Task: estimate the r2SCAN+rVV10 result for Gd-doped polar orthorhombic HfO2 (Pca2₁) with Gd on 12.5% of cation sites and charge-compensating vacancies on 3.12% of O sites ((111) film, equibiaxial strain 0%, one SQS realization, cell contents Hf28Gd4O62).
Answer: mean Bader charge of Gd 2.21 e, mean Bader charge of Hf 2.72 e and mean Bader charge of O -1.37 e